{"compound": "tetragonal Hf4MoPd (110)", "space_group": "#123", "system": "slab thickness = 11.7 Å", "method": "HSE06", "work function [eV]": 4.2}
{"compound": "orthorhombic iridium(III) sulfide (010)", "space_group": "#60", "system": "slab thickness = 6.0 Å", "method": "N12-SX", "remark": "doubtful: the run may have ended in a false, metastable or unconverged electronic or spin state", "work function [eV]": 5.4}
{"compound": "Mg2Ir3Zn6", "system": "(100)-oriented slab, ~9 Å thick, indexed on the ordered crystal's axes, outermost Mg replaced by In", "method": "HSE06", "work function [eV]": 4.2}
{"compound": "FeIr2Pt", "system": "(100)-oriented slab, ~8 Å thick, outermost Fe replaced by Ru", "method": "MS-B86bl", "remark": "doubtful", "work function [eV]": 5.3}
{"compound": "rhombohedral Sn3BiTe4 (10-10)", "space_group": "#166", "system": "slab thickness = 6.6 Å", "method": "PBEsol", "work function [eV]": 4.0}
{"compound": "NiAu6Cu5", "space_group": "Immm", "system": "(001) surface, 11.9 Å film", "method": "HSE03", "work function [eV]": 4.8}
{"compound": "TaPt", "system": "(110)-oriented slab, thickness ≈ 9 Å, indexed as {11-22} in the underlying hexagonal cell, Ni substituted for the outermost Pt", "method": "HSE06", "work function [eV]": 4.3}
{"compound": "triclinic Cd2CuP2O8 (001)", "space_group": "#2", "system": "slab thickness = 13.0 Å", "method": "LDA", "remark": "doubtful", "work function [eV]": 6.1}
{"compound": "tetragonal FeRh2Al3 (101)", "space_group": "#123", "system": "slab thickness = 8.3 Å", "method": "WC", "work function [eV]": 4.0}
{"compound": "cubic ZrPtZnIn (110)", "space_group": "#216", "system": "slab thickness = 9.3 Å", "method": "r2SCAN+SOC", "remark": "doubtful", "work function [eV]": 4.5}
{"compound": "tetragonal ScAgAs2 (101)", "space_group": "#129", "system": "slab thickness = 10.7 Å", "method": "LDA", "work function [eV]": 3.7}
{"compound": "tetragonal MoAl (100)", "space_group": "#129", "system": "slab thickness = 8.0 Å", "method": "WC", "work function [eV]": 4.1}
{"compound": "tetragonal Nb2Sn (001)", "space_group": "#139", "system": "slab thickness = 18.1 Å", "method": "LDA", "work function [eV]": 4.0}
{"compound": "monoclinic TiSnSe4", "space_group": "#12", "system": "2D form, 2L", "method": "LDA", "remark": "doubtful", "work function [eV]": 6.0}
{"compound": "hexagonal Zr3Ir2RhAl3 (10-10)", "space_group": "#189", "system": "slab thickness = 12.2 Å", "method": "r2SCAN+SOC", "work function [eV]": 4.0}
{"compound": "MgIr2Zn6", "system": "(11-20)-oriented slab, thickness ≈ 7 Å, indexed as {10-10} in the underlying hexagonal cell, Cd substituted for the outermost Zn", "method": "HISS+SOC", "work function [eV]": 4.1}